DFT results

Task: estimate the LDA result for ZrO2 with the monoclinic P21/c structure, Mg acceptors on 3.12% of the cation sublattice, O-site vacancies (1.56%) providing charge compensation (lattice-matched to the polar phase's (001) plane under -1% biaxial strain, own minimum-energy orientation, cation disorder from a single Zr31MgO63 SQS) (remark: not checked against measurements).
Answer: ΔE relative to the polar Pca2_1 film -27.8 meV per formula unit

Task: estimate the HSE06-D3(BJ)//r²SCAN+rVV10 result for the reaction FC6H4NH2 → C6H5FN* + H* (by N-H scission, opening one of the surface's Si-N bonds) on amorphous Si3N4 film surface with NH2 and NH site densities of 4.3 and 4.3 nm⁻², respectively (surface cell area 1.16 nm²) (remark: r2SCAN+rVV10 missed its lab check on barriers; a lower path may exist; its edge-sharing tetrahedra may be unusually reactive; one patch of a glass that a learned potential made; the slab has a lower form).
Answer: apparent activation energy relative to the separated reactants 0.59 eV

Task: estimate the RPBE result for Al self-diffusion along the Σ11 (332)[1-10] symmetric tilt grain boundary in fcc Al (remark: the same calculation in r2SCAN missed its lab check; may depend on the cell's width).
Answer: activation energy in the easiest direction minus the bulk value -0.51 eV

Task: estimate the HSE06 result for interstitial oxygen in amorphous indium gallium zinc oxide (In:Ga:Zn = 1:3:2) (at a site where it rests at charge 0 as a peroxide ion, with O bonded to Zn at 1.98 Å, Zn at 2.07 Å, and O bonded to Ga at 1.85 Å, Ga at 2.13 Å, Fermi level at the conduction band minimum, against ½O2) (remark: a learned potential made the glass; not checked against measurements, and a related check on crystals missed; a single hole may be bound too weakly; one site in one model; includes a lasting rearrangement of the glass).
Answer: defect formation energy, q = -1 0.09 eV

Task: estimate the PBE0-D3(BJ)//ωB97X-D3(BJ) result for the gas-phase dissociation BCl2(NHtBu) → BCl2 + NHtBu (remark: not checked against measurements).
Answer: energy required to break the bond at T = 0 K 5.40 eV

Q: What does HSE06 ΔSCF on r²SCAN+rVV10 geometries give for an N atom (bonded to 2 C and Si, and to Zn of the surface) of intact adsorbed SiMe2(NMe2)2 on a-InGaZnO4 with OH coverage of 6.9 nm⁻² (surface concentration Γ = 0.86 nm⁻²) (remark: not checked against measurements; one small patch, and a learned potential made the glass; the surface is metastable, as it has a lower form; a bond of the surface opens)?
A: The N 1s CLS (ref.: N bonded to 2 C and 1 Si in BDMADMS gas) is 0.42 eV.

Task: estimate the transition-state theory on optB88-vdW//r²SCAN+rVV10 (no better than guessing on published processes) result for the initial uptake of MoO2Cl2 after the inhibitor butanal (100 Pa; a layer with a one-molecule gap in each cell wherever it stays) on bare molybdenum(110) versus amorphous HfO2, OH coverage 6.7 nm⁻² (precursor pressure at the surface 10 Pa) (remark: r2SCAN+rVV10 missed its lab check on sticking probabilities; first steps on ideal surfaces, not a film's selectivity; one patch of a glass that a learned potential made; this approach missed its lab check on selectivity; uptake on HfO2 is rough; uptake on Mo(110) is rough).
Answer: base-10 logarithm of the uptake rate on Mo(110) relative to HfO2 at 250 °C 0.0, base-10 logarithm of the uptake rate on Mo(110) relative to HfO2 at 400 °C 0.0 and base-10 logarithm of the uptake rate on Mo(110) relative to HfO2 at 550 °C -0.4

Task: estimate the HSE06 result for LuNi2 Laves phase in Fd-3m (r2SCAN structure).
Answer: ρλ at constant λ 16.6 ×10⁻¹⁶ Ω m²

Task: estimate the RPBE result for a C dangling bond (backed by three Si) near the interface of SiO2 on the polar faces of 4H-SiC (0.8 Å into the 4H-SiC from interface 2, the C face, (000-1), of 4H-SiC against SiO2, total charge 0, reaction: C-H + H2O → C-OH + H2) (remark: one path at one site in one model; the reactants have a lower arrangement; not checked against measurements).
Answer: initial state (IS) energy with the noninteracting neutral passivated defect and H2O gas molecule as the reference 0.62 eV

Task: estimate the DD-PBE0 result for oxygen vacancy in amorphous mixed Ga–Zn oxide, metal ratio Ga:Zn = 2:1 (averaged across sites) (remark: a learned potential made the glass; not checked against measurements; in r2SCAN it would probably ionise first at most sites; a larger cell would probably lower r2SCAN's barrier at some sites).
Answer: minimum activation energy for a single vacancy jump, charge state 0 1.99 eV

Q: What does HSE06 on r²SCAN geometries give for a Zn atom (bonded to 4 O; 2.61 Å from the defect) at an O vacancy holding two H (charge +2; as one H on metal and a hydroxyl; the missing O was bonded to 4 In; nearest metals In at 1.9 Å, In at 2.2 Å, In at 2.3 Å, In at 2.3 Å and Zn at 3.5 Å) in amorphous In-Zn mixed oxide with a molar In-to-Zn ratio of 1:1 (remark: such values missed their lab check; a learned potential made the glass)?
A: The nuclear quadrupole coupling constant C_Q of ⁶⁷Zn is -19.7 MHz.

Task: estimate the transition-state theory on rev-vdW-DF2//r²SCAN+rVV10 result for B2H6 adsorbed on amorphous Al2O3 with 7.2×10¹⁴ OH/cm² (supercell area 1.11 nm², p_gas = 10 Pa) (remark: not checked against measurements; includes a surface proton's move; one patch of a glass that a learned potential made; the slab has a lower form).
Answer: log10 θ_mol,eq (fractional, non-reactive) at 250 °C -7.3

Q: What does ωB97M-V//ωB97X-D3(BJ) give for the gas-phase dissociative electron attachment e⁻ + Mo(tBu)Cl5 → Mo(tBu)Cl4⁻ + Cl (remark: not checked against measurements; far from the other functionals; the neutral has a lower form)?
A: The minimum energy thermochemically required for the reaction at 0 K is -2.61 eV.

Task: estimate the r2SCAN result for a Ga atom (neighbours O at 1.82, 1.91 and 1.99 Å; nearest metal Zn at 2.81 Å; 2.94 Å from the defect) with the most spin in its sphere at an O vacancy holding one H (charge 0; as H on metal; the missing O was bonded to 2 Ga and 1 Zn; nearest metals Ga at 1.8 Å, Zn at 2.0 Å, Ga at 2.9 Å, Zn at 3.0 Å and Zn at 3.1 Å) in amorphous Ga-Zn oxide (Ga:Zn = 1:1) (remark: a learned potential made the glass; this form is never the stable one in HSE06).
Answer: local s spin magnetization inside the PAW sphere 0.118 electrons, p contribution to the atom's net spin in its projector augmented-wave (PAW) sphere 0.107 electrons and nd↑ − nd↓ in the atom's PAW sphere 0.007 electrons

Task: estimate the r²SCAN on HSE06 geometries result for interstitial oxygen adjacent to interstitial carbon in c-silicon (charge state +1, total spin 1/2, point group approx. Cs) (remark: sensitive to the k-mesh).
Answer: net unpaired spin on all carbon atoms combined 0.51 electrons, net unpaired spin on all oxygen atoms combined 0.00 electrons and net unpaired spin on all silicon atoms combined 0.49 electrons

Task: estimate the r²SCAN+rVV10 result for a Br atom (bonded to H, and to Hf of the surface; donating an H bond to O) of intact adsorbed HBr on hydroxylated monoclinic HfO2(-111), with 2.3 terminal OH and 2.3 bridging OH per nm² (coverage 0.76 per nm²) (remark: at best metastable, as a reacted form is lower).
Answer: d(Br–H) 1.50 angstrom, adsorbate–surface Br–Hf bond length 3.20 angstrom, H-to-acceptor separation in the H bond donated to oxygen 1.67 angstrom and vertical distance above the highest heavy atom of the adsorbate-free surface 1.1 angstrom